First-principles data

formula, space group, system, theory, result
InSbSnS, R3m, "(11-20) surface, 9.5 Å film", PBEsol, computed min. direct gap 0.744 eV
Hf3Pd4, R-3, -, rev-vdW-DF2, DOS within ~0.4 eV of E_F 0.661 states/eV per atom
TiVC, R3m, "(11-20) face, 7.5 Å thick film", r2SCAN, surface energy 3.13 J/m^2
Ti2CoAl3, P63/mmc, "substitutional Ru impurity at the Co site (RuCo), dopant: Ru, 16.7%", LDA, DOS within ~0.4 eV of E_F 1.060 states/eV per atom; spin polarisation in the vicinity of the Fermi level 0.27 %; M_tot per cell 6.126 μB; largest local spin magnetic moment μ_spin 0.327 μB
La2PtAs2, P63/mmc, "(10-10) face, 7.5 Å thick film", GAM, DOS within ~0.2 eV of E_F 0.507 states/eV per atom
Hg2SiS4, I-42m, "(101) surface, 10.1 Å film", PBEsol, ionization potential (IP) 6.17 eV
Cu2InAlTe4, I-4, -, PET-OMat-S (machine-learned potential), VRH shear modulus G 20.06 GPa; E_Hill 52.50 GPa; elastic modulus C11 62.14 GPa; elastic modulus C12 37.52 GPa; elastic modulus C13 37.54 GPa; elastic modulus C33 62.22 GPa
Ba2AuN, R-3m, "(11-20) face, 18.0 Å thick film", r2SCAN, surface energy 0.49 J/m^2
TaMo2CrN2, P4mm, "substitutional C impurity at the N site (CN) (next to 4 Cr, 1 Mo and 1 Ta), 1-in-8 replacement", r2SCAN, DOS within ~0.4 eV of E_F 0.381 states/eV per atom; spin polarisation in the vicinity of the Fermi level 6.15 %; M_tot per cell 7.911 μB; largest local spin magnetic moment μ_spin 2.312 μB
Cs2ThCl6, Fm-3m, "(111) face, 18.5 Å thick film", HSEsol, electron affinity 1.49 eV
Cu4Zn2SnGeSeS3Te4, Cm, -, HSE03, computed VBM–CBM gap 0.18 eV
YRhAu2, I-4m2, "(100) face, 12.5 Å thick film", r2SCAN+SOC, computed VBM–CBM gap 0.00 eV
Pt2CuAl, P4/mmm, "substitutional Ge impurity at the Cu site (GeCu), 1-in-8 replacement", PBEsol, substitution energy 0.38 eV
Pt2Ni, I4/mmm, "(001) face, 16.5 Å thick film", rVV10, surface energy 1.93 J/m^2
ScCrAs2, R-3m, -, mBEEF, DOS within ~0.2 eV of E_F 0.125 states/eV per atom; spin polarisation in the vicinity of the Fermi level -10.65 %; largest local spin magnetic moment μ_spin 3.121 μB
Ta3Ru2Al, P4/mmm, "(110) face, 4.2 Å thick film", HSE12s+SOC, DOS within ~0.2 eV of E_F 0.772 states/eV per atom